Calculated properties

Formula, Space group, Case, Theory, Remark, E_surf [J/m^2], measured
(11-20)-oriented hcp Al surface, P63/mmc, 8.5 Å film, PBE, -, 0.9, "Al (Fm-3m): mean surface energy 1.1 J/m² (300 K, approximate)"
(010)-oriented Al3PAsSb surface, Cm, 8.2 Å film, MACE-MPA-0+D3(BJ) (machine-learned potential), -, 0.8, -
titanium sulfide TiS, P-6m2, "(11-20) surface plane, 6.4 Å film", PET-OMAD-S (machine-learned potential), -, 1.8, -
Ir2ZnB2, I4/mmm, "(101) surface, 5.8 Å film", MACE-MPA-0 (machine-learned potential), -, 1.8, -
(0001)-oriented CO2 surface, P3121, 6.1 Å film, PBE, -, -1.1, -
(100)-oriented rutile SnO2 surface, P42/mnm, 12.1 Å film, revTPSS, doubtful: it includes the strain energy of another functional's geometry, 1.3, -
(110)-oriented intermetallic Mn2CoPd surface, P4/mmm, 4.1 Å film, PBEsol, -, 2.1, -
cobalt nickel silicide CoNi2Si6, I4/mmm, "(100) surface plane, 7.6 Å film", PBEsol, -, 1.6, -